{"formula": "S segregated to the (21-31) twin boundary of hcp Ru", "case": "1 solute atom per 0.93 nm²", "xc": "RPBE", "remark": "only its sign in r2SCAN was checked against measurements", "Rice-Wang change in the work of separation per solute atom (negative if embrittling) (solute left where the cleavage finds it) [eV]": -2.34}
{"formula": "fcc Ir Σ3(112)[1-10] symmetrical tilt grain boundary with Ta solute", "case": "1 solute atom per 0.72 nm²", "xc": "DFT (r2SCAN)", "remark": "only its sign was checked against measurements", "Rice-Wang change in the work of separation per solute atom (negative if embrittling) (solute at its most stable site on either fracture surface) [eV]": -0.40, "change in the work of separation per area (solute at its most stable site on either fracture surface) [J/m²]": -0.09}
{"formula": "B20 CoSi(001)/TiN(111) CSL heterointerface (Ti-terminated TiN) with interstitial H", "case": "area per solute 1.15 nm², supercell with 6:15 surface cells, rotation angle 0°, in-plane strains in TiN of 1.5% and -2.4%", "xc": "DFT (r2SCAN)", "remark": "this method missed its lab check; an idealized interface, with no sites tried inside the TiN; r2SCAN probably overstates its magnetism; the host has moments that may be an artifact; the interface was relaxed in a higher electronic state; the conductor would break within itself first", "Rice-Wang change in the work of separation per solute atom (negative if embrittling) (solute on the TiN fracture surface) [eV]": -1.03, "change in the work of separation per area (solute on the TiN fracture surface) [J/m²]": -0.14}
{"formula": "B-doped Σ3(110) twist grain boundary in bcc tungsten", "case": "1 solute atom per 0.85 nm²", "xc": "RPBE", "remark": "only its sign in r2SCAN was checked against measurements", "Rice-Wang change in the work of separation per solute atom (negative if embrittling) (solute at its most stable site on either fracture surface) [eV]": -0.77}
{"formula": "Ca at the Σ5 (001) twist grain boundary in bcc Mo", "case": "one solute atom per 0.99 nm²", "xc": "DFT-PBEsol", "remark": "only its sign in r2SCAN was checked against measurements", "Rice-Wang change in the work of separation per solute atom (negative if embrittling) (solute left where the cleavage finds it) [eV]": -2.85}
{"formula": "interstitial boron at the coincidence boundary between RuAl(110) and the O-terminated (0001) surface of α-quartz SiO2", "case": "area per solute 1.26 nm², supercell with 10:6 surface cells, rotation angle 0°, in-plane strains in SiO2 of 1.1% and -1%", "xc": "RPBE", "remark": "the same calculation in r2SCAN missed its lab check; an idealized interface, with no sites tried inside the SiO2; the partner has distorted; the fracture surfaces are metastable; a lower, rearranged form isn't counted; the host has moments that may be an artifact; the interface was relaxed in a higher electronic state; on the faces it's nearly two separate defects; the conductor would break within itself first; the bare oxygen-rich face may have a lower form", "Rice-Wang change in the work of separation per solute atom (negative if embrittling) (solute on the RuAl fracture surface) [eV]": -0.57}
{"formula": "interstitial O at the coincidence interface of tetragonal MoSi2(110) with β-Si3N4(0001)", "case": "one solute atom per 0.53 nm², matched at 3:1 surface cells, rotated by 29.9°, Si3N4 strained by 3.1% and 2.8%", "xc": "RPBE", "remark": "the same calculation in r2SCAN missed its lab check; an idealized interface, with no sites tried inside the Si3N4; the fracture surfaces are metastable; holds only for this coverage, as the guest rebuilds the face; includes a transfer of charge that parted faces wouldn't have", "Rice-Wang change in the work of separation per solute atom (negative if embrittling) (solute on the Si3N4 fracture surface) [eV]": 1.19}
{"formula": "Σ3 (112)[1-10] symmetric tilt CSL boundary in CsCl-type RhAl with Rh substituted by Co", "case": "1 solute atom per 0.87 nm²", "xc": "DFT-PBEsol", "remark": "not checked against measurements", "Rice-Wang change in the work of separation per solute atom (negative if embrittling) (solute left where the cleavage finds it) [eV]": 0.22}
{"formula": "B replacing Si at the coincidence heterointerface of the tetragonal polymorph of MoSi2, (110) face, and the N-terminated (111) face of TiN", "case": "area per solute 0.71 nm², supercell with 4:9 surface cells, rotation angle 0.1°, in-plane strains in TiN of 0.9% and 0.6%", "xc": "DFT-PBEsol", "remark": "the same calculation in r2SCAN missed its lab check; an idealized interface, with no sites tried inside the TiN; the fracture surfaces are metastable", "Rice-Wang change in the work of separation per solute atom (negative if embrittling) (solute on the MoSi2 fracture surface) [eV]": -0.19}
{"formula": "interstitial B at the Σ9 (221)[1-10] STGB in RuAl (CsCl type)", "case": "1 solute atom per 0.80 nm²", "xc": "DFT-PBEsol", "remark": "not checked against measurements; the fracture surfaces are metastable", "Rice-Wang change in the work of separation per solute atom (negative if embrittling) (solute left where the cleavage finds it) [eV]": -0.32}
{"formula": "Cl segregated to the coincidence interface between Cu(111) and W(110)", "case": "areal solute density 1/1.11 nm⁻², commensurate 10:8 surface cells, θ = 5.3°, ε(W) = -0.3%, -2.3%", "xc": "RPBE", "remark": "the same calculation in r2SCAN missed its lab check; an idealized interface, with no sites tried inside the W; the conductor would break within itself first", "Rice-Wang change in the work of separation per solute atom (negative if embrittling) (solute on the Cu fracture surface) [eV]": -3.16}
{"formula": "Cu on the Ni sublattice at the coincidence-matched interface of Si-terminated NiSi2(111) and N-terminated TiN(111)", "case": "area per solute 0.88 nm², supercell with 7:12 surface cells, rotation angle 10.9°, in-plane strains in TiN of -2.8% and -2.8%", "xc": "RPBE", "remark": "the same calculation in r2SCAN missed its lab check; an idealized interface, with no sites tried inside the TiN; the conductor would break within itself first; the fracture surfaces are metastable", "Rice-Wang change in the work of separation per solute atom (negative if embrittling) (solute on the NiSi2 fracture surface) [eV]": -0.50}
{"formula": "Al at the CSL interface of Ru(0001) with two graphene layers", "case": "one solute atom per 0.82 nm², matched at 13:16 surface cells, rotated by 13.9°, graphene strained by -1% and -1%", "xc": "r2SCAN+rVV10", "remark": "the same calculation in r2SCAN missed its lab check; an idealized interface, with no sites tried inside the graphene", "Rice-Wang change in the work of separation per solute atom (negative if embrittling) (solute on the Ru fracture surface) [eV]": -0.25, "change in the work of separation per area (solute on the Ru fracture surface) [J/m²]": -0.05}
{"formula": "W substituting for Al at the coincidence interface of Al3Sc(111) with two sheets of graphene", "case": "one solute atom per 0.87 nm², matched at 3:16 surface cells, rotated by 30°, graphene strained by 1.8% and 1.8%", "xc": "r2SCAN+rVV10", "remark": "the same calculation in r2SCAN missed its lab check; an idealized interface, with no sites tried inside the graphene", "Rice-Wang change in the work of separation per solute atom (negative if embrittling) (solute on the Al3Sc fracture surface) [eV]": 0.04, "change in the work of separation per area (solute on the Al3Sc fracture surface) [J/m²]": 0.01}
{"formula": "Mg at the Σ9 (221)[1-10] symmetric tilt grain boundary in fcc Rh", "case": "one solute atom per 0.87 nm²", "xc": "DFT (r2SCAN)", "remark": "only its sign was checked against measurements; the host has moments that may be an artifact", "Rice-Wang change in the work of separation per solute atom (negative if embrittling) (solute at its most stable site on either fracture surface) [eV]": -0.80, "change in the work of separation per area (solute at its most stable site on either fracture surface) [J/m²]": -0.15}
{"formula": "platinum at the coincidence-lattice interface of copper (111) with the nitrogen-terminated (0001) face of WC-type TaN", "case": "area per solute 0.66 nm², supercell with 4:3 surface cells, rotation angle 30°, in-plane strains in TaN of -0.6% and -0.6%", "xc": "DFT (r2SCAN)", "remark": "this method missed its lab check; an idealized interface, with no sites tried inside the TaN; the fracture surfaces are metastable; the host has moments that may be an artifact", "Rice-Wang change in the work of separation per solute atom (negative if embrittling) (solute on the Cu fracture surface) [eV]": -0.15, "change in the work of separation per area (solute on the Cu fracture surface) [J/m²]": -0.04}
{"formula": "Mg segregant at the Ti-terminated Ir(111)/TiN(111) coincidence interface", "case": "area per solute 1.02 nm², supercell with 16:13 surface cells, rotation angle 13.9°, in-plane strains in TiN of 0.8% and 0.8%", "xc": "DFT-PBEsol", "remark": "the same calculation in r2SCAN missed its lab check; an idealized interface, with no sites tried inside the TiN; the conductor would break within itself first", "Rice-Wang change in the work of separation per solute atom (negative if embrittling) (solute on the Ir fracture surface) [eV]": -0.93}
{"formula": "interstitial O at the coincidence interface of Si-terminated NiSi2(111) with O-terminated α-quartz SiO2(0001)", "case": "area per solute 0.88 nm², supercell with 7:4 surface cells, rotation angle 19.1°, in-plane strains in SiO2 of 2.4% and 2.4%", "xc": "DFT-PBEsol", "remark": "the same calculation in r2SCAN missed its lab check; an idealized interface, with no sites tried inside the SiO2; the partner has distorted; may depend strongly on the coverage; the conductor would break within itself first; the bare oxygen-rich face may have a lower form", "Rice-Wang change in the work of separation per solute atom (negative if embrittling) (solute on the NiSi2 fracture surface) [eV]": 0.77}
{"formula": "Ni segregated to the coincidence interface between Cu(111) and C-terminated 3C-SiC(-1-1-1)", "case": "area per solute 0.72 nm², supercell with 13:9 surface cells, rotation angle 13.9°, in-plane strains in SiC of -1.4% and -1.4%", "xc": "DFT (r2SCAN)", "remark": "this method missed its lab check; an idealized interface, with no sites tried inside the SiC", "Rice-Wang change in the work of separation per solute atom (negative if embrittling) (solute on the Cu fracture surface) [eV]": 0.07, "change in the work of separation per area (solute on the Cu fracture surface) [J/m²]": 0.02}
{"formula": "Ag segregated to the coincidence interface between Mo(110) and Ru(0001)", "case": "areal solute density 1/1.05 nm⁻², commensurate 15:16 surface cells, θ = 24.7°, ε(Ru) = 3%, 0.9%", "xc": "DFT (r2SCAN)", "remark": "this method missed its lab check; an idealized interface, with no sites tried inside the Ru", "Rice-Wang change in the work of separation per solute atom (negative if embrittling) (solute on the Mo fracture surface) [eV]": -1.23, "change in the work of separation per area (solute on the Mo fracture surface) [J/m²]": -0.19}
{"formula": "Cu-segregated Mo(110)/wz-AlN(000-1) coincidence interface, N-terminated", "case": "area per solute 0.84 nm², supercell with 6:5 surface cells, rotation angle 19.5°, in-plane strains in AlN of 1.4% and -0.6%", "xc": "RPBE", "remark": "the same calculation in r2SCAN missed its lab check; an idealized interface, with no sites tried inside the AlN", "Rice-Wang change in the work of separation per solute atom (negative if embrittling) (solute on the Mo fracture surface) [eV]": -0.01}
{"formula": "O in an interstitial site at the (11-21) twin boundary of WC-structured TaN", "case": "1 solute atom per 0.66 nm²", "xc": "RPBE", "remark": "not checked against measurements", "Rice-Wang change in the work of separation per solute atom (negative if embrittling) (solute left where the cleavage finds it) [eV]": -3.35}
{"formula": "fcc Cu Σ13 (510)[001] symmetric tilt grain boundary containing In", "case": "1 solute atom per 0.98 nm²", "xc": "DFT-PBEsol", "remark": "only its sign in r2SCAN was checked against measurements", "Rice-Wang change in the work of separation per solute atom (negative if embrittling) (solute at its most stable site on either fracture surface) [eV]": -0.10}
{"formula": "Mg at the Ru(0001)/Ta-terminated WC-type TaN(0001) coincidence interface", "case": "area per solute 1.01 nm², supercell with 16:13 surface cells, rotation angle 13.9°, in-plane strains in TaN of 2.2% and 2.2%", "xc": "DFT-PBEsol", "remark": "the same calculation in r2SCAN missed its lab check; an idealized interface, with no sites tried inside the TaN; the conductor would break within itself first", "Rice-Wang change in the work of separation per solute atom (negative if embrittling) (solute on the TaN fracture surface) [eV]": -1.35}